{"formula": "cubic Y4PtIn12", "sg": "Im-3m", "xc": "DFT (r2SCAN)", "ratio of absorption cross-section to particle volume for a small sphere suspended in water at wavelengths of 400 to 700 nm [μm²/μm³]": 13, "ratio of absorption cross-section to particle volume for a small sphere suspended in water at wavelengths of 700 to 1350 nm [μm²/μm³]": 3.8}
{"formula": "rhombohedral Zr2Nb3W", "sg": "R-3m", "xc": "DFT (r2SCAN)", "ratio of absorption cross-section to particle volume for a small sphere suspended in water at wavelengths of 400 to 700 nm [μm²/μm³]": 9.8, "ratio of absorption cross-section to particle volume for a small sphere suspended in water at wavelengths of 700 to 1350 nm [μm²/μm³]": 4.2}
{"formula": "V5W4Mn", "sg": "P4/mmm", "xc": "DFT (r2SCAN)", "ratio of absorption cross-section to particle volume for a small sphere suspended in water at wavelengths of 400 to 700 nm [μm²/μm³]": 11, "ratio of absorption cross-section to particle volume for a small sphere suspended in water at wavelengths of 700 to 1350 nm [μm²/μm³]": 4.3}
{"formula": "orthorhombic Sc4ZnSnO", "sg": "Cmcm", "xc": "DFT (r2SCAN)", "ratio of absorption cross-section to particle volume for a small sphere suspended in water at wavelengths of 400 to 700 nm [μm²/μm³]": 20, "ratio of absorption cross-section to particle volume for a small sphere suspended in water at wavelengths of 700 to 1350 nm [μm²/μm³]": 6.0}
{"formula": "hexagonal La3NiAl3Sn2", "sg": "P-62m", "xc": "DFT (r2SCAN)", "ratio of absorption cross-section to particle volume for a small sphere suspended in water at wavelengths of 400 to 700 nm [μm²/μm³]": 12, "ratio of absorption cross-section to particle volume for a small sphere suspended in water at wavelengths of 700 to 1350 nm [μm²/μm³]": 4.2}
{"formula": "orthorhombic NbNiZn", "sg": "Pmma", "xc": "DFT (r2SCAN)", "ratio of absorption cross-section to particle volume for a small sphere suspended in water at wavelengths of 400 to 700 nm [μm²/μm³]": 9.7, "ratio of absorption cross-section to particle volume for a small sphere suspended in water at wavelengths of 700 to 1350 nm [μm²/μm³]": 3.4}
{"formula": "orthorhombic YPd5As2", "sg": "Immm", "xc": "DFT (r2SCAN)", "ratio of absorption cross-section to particle volume for a small sphere suspended in water at wavelengths of 400 to 700 nm [μm²/μm³]": 20, "ratio of absorption cross-section to particle volume for a small sphere suspended in water at wavelengths of 700 to 1350 nm [μm²/μm³]": 6.1}
{"formula": "hexagonal LaNi3Zn2", "sg": "P6/mmm", "xc": "DFT (r2SCAN)", "ratio of absorption cross-section to particle volume for a small sphere suspended in water at wavelengths of 400 to 700 nm [μm²/μm³]": 19, "ratio of absorption cross-section to particle volume for a small sphere suspended in water at wavelengths of 700 to 1350 nm [μm²/μm³]": 4.2}
{"formula": "tetragonal Zr4Co3In16", "sg": "P4/mmm", "xc": "DFT (r2SCAN)", "ratio of absorption cross-section to particle volume for a small sphere suspended in water at wavelengths of 400 to 700 nm [μm²/μm³]": 11, "ratio of absorption cross-section to particle volume for a small sphere suspended in water at wavelengths of 700 to 1350 nm [μm²/μm³]": 4.7}
{"formula": "BaCaCu2", "sg": "Amm2", "xc": "DFT (r2SCAN)", "ratio of absorption cross-section to particle volume for a small sphere suspended in water at wavelengths of 400 to 700 nm [μm²/μm³]": 34, "ratio of absorption cross-section to particle volume for a small sphere suspended in water at wavelengths of 700 to 1350 nm [μm²/μm³]": 7.4}
{"formula": "trigonal MgAg2In2", "sg": "P-3m1", "xc": "DFT (r2SCAN)", "ratio of absorption cross-section to particle volume for a small sphere suspended in water at wavelengths of 400 to 700 nm [μm²/μm³]": 8.3, "ratio of absorption cross-section to particle volume for a small sphere suspended in water at wavelengths of 700 to 1350 nm [μm²/μm³]": 4.7}
{"formula": "tetragonal HfZrTiNb", "sg": "P4mm", "xc": "DFT (r2SCAN)", "ratio of absorption cross-section to particle volume for a small sphere suspended in water at wavelengths of 400 to 700 nm [μm²/μm³]": 14, "ratio of absorption cross-section to particle volume for a small sphere suspended in water at wavelengths of 700 to 1350 nm [μm²/μm³]": 4.2}